Simulation summary

r2SCAN run on Al2Zn4Ba3 (C2/m) finished: reflectance (450 nm) = 47 %, reflectance (550 nm) = 49 %, reflectance (633 nm) = 56 %, reflectance (650 nm) = 56 %
r2SCAN run on Cu2USi2 (I4/mmm) finished: reflectance (450 nm) = 48 %, reflectance (550 nm) = 50 %, reflectance (633 nm) = 52 %, reflectance (650 nm) = 52 %
r2SCAN run on Ga2Pd8Sb (C2/m) finished: reflectance (450 nm) = 49 %, reflectance (550 nm) = 55 %, reflectance (633 nm) = 58 %, reflectance (650 nm) = 59 %
r2SCAN run on RhZrSi (Pnma) finished: reflectance (450 nm) = 47 %, reflectance (550 nm) = 49 %, reflectance (633 nm) = 53 %, reflectance (650 nm) = 53 %
r2SCAN run on Ni2PdS4 (Fd-3m) finished: reflectance (450 nm) = 41 %, reflectance (550 nm) = 56 %, reflectance (633 nm) = 59 %, reflectance (650 nm) = 60 %
r2SCAN run on D019 InTi3 (P6_3/mmc) finished: reflectance (450 nm) = 51 %, reflectance (550 nm) = 49 %, reflectance (633 nm) = 54 %, reflectance (650 nm) = 54 %
r2SCAN run on Ni4MgLa2As3 (P-4m2) finished: reflectance (450 nm) = 45 %, reflectance (550 nm) = 47 %, reflectance (633 nm) = 45 %, reflectance (650 nm) = 44 %
r²SCAN+rVV10 run on BiAuSb (C2) finished: reflectance (450 nm) = 60 %, reflectance (550 nm) = 64 %, reflectance (633 nm) = 64 %, reflectance (650 nm) = 65 %
r2SCAN run on Zn4Mg7Ba3 (C2/m) finished: reflectance (450 nm) = 61 %, reflectance (550 nm) = 65 %, reflectance (633 nm) = 69 %, reflectance (650 nm) = 69 %
r2SCAN run on Ga2IrCa2 (C2/c) finished: reflectance (450 nm) = 43 %, reflectance (550 nm) = 47 %, reflectance (633 nm) = 53 %, reflectance (650 nm) = 54 %
r2SCAN run on AlZn7Y2 (P-4m2) finished: reflectance (450 nm) = 45 %, reflectance (550 nm) = 49 %, reflectance (633 nm) = 49 %, reflectance (650 nm) = 51 %
r2SCAN run on Ti3CoAl3Si2 (P-62m) finished: reflectance (450 nm) = 52 %, reflectance (550 nm) = 51 %, reflectance (633 nm) = 51 %, reflectance (650 nm) = 51 %